Formula; Space group; Theory; Volume [Å³/atom]
Zr5Si2Sb2; Cmce; r2SCAN; 21
In31NbTe16Se32; Cm; r2SCAN+rVV10; 34